Computed values

Compound, Symmetry, Method, Shortest distance from Sn to its first shell of neighbours [Å], Longest distance from Sn to its first shell of neighbours [Å]
SnPb₇Se₄Te₄, Pm, r2SCAN+rVV10, 2.959, 3.272
tin sulfide (SnS), P2₁/m, r2SCAN+rVV10, 2.625, 3.219